hydrolysis of the Ge-H bond of GeH(SiH₃)₂-H (a cluster model of SiGe) by water assisted by NH₃ in aqueous solution, 3 more waters included explicitly, 1 mol dm⁻³ etchant, proceeds directly with no adduct | LC-ωPBE-D3(BJ)/SMD//B3LYP-D4 (remark: this method missed its lab check; ωB97M-V's barriers for Ge and SiGe are far above those from measured etch rates) | maximum Gibbs energy rise from the reactants or any minimum to a later transition state at 25 °C: 144.9 kJ/mol | decadic logarithm of the Eyring–Polanyi rate per bond in s⁻¹ at 25 °C with etchant at 1 mol dm⁻³: -12.6
GaN, pair made of Ge substituting for Ga and Li substituting for Ga (Ge_Ga–Li_Ga), M_tot = 1 μ_B at q = 0, M_tot = 0 μ_B at q = -1 | DD-r2SCAN | acceptor ionization energy (0/-1): 1.09 eV | (0/-1) thermodynamic transition level below the conduction band edge: 2.60 eV
β-Si₃N₄(0001) with NH₂ and NH coverages of 6.0 and 6.0 nm⁻², band of the twist of NH2 bonded to Hf and Si (mixed with the rock of NH2 bonded to Hf and Si; one mode per cell) at the reacting site after the step N-Hf(NH2)(NEtMe)2* + NH3 → N-Hf(NH2)2(NEtMe)* + HNEtMe (earlier: Hf(NEtMe)4 binds at N-H and loses NEtMe as HNEtMe, then NH3 replaces the grafted group's NEtMe with NH2, releasing HNEtMe), 1.5 nm² supercell | PBEsol (remark: not checked against measurements; the product may have lower forms) | out-of-plane IR intensity per cell: 0.9 km/mol
splitting of surface-bound SiH₃CH₃ into adsorbed SiH₂CH₃ and one hydrogen adatom on the silicon-terminated (101̄2) face of NbSi₂ precovered with 5.2 iodine atoms per square nanometer, 1.53 nm² surface supercell | harmonic transition-state theory on rev-vdW-DF2 (remark: this method missed its lab check on clean surfaces' barriers; the surface itself rearranges; an adsorbed state may be short-lived; the layer rearranges into a higher form than its reference, and a lower one may exist) | log₁₀ of the forward rate constant kf (s⁻¹) at 200 °C: 10.8 | log₁₀ of the forward rate constant kf (s⁻¹) at 300 °C: 10.8 | log₁₀ of the forward rate constant kf (s⁻¹) at 400 °C: 10.8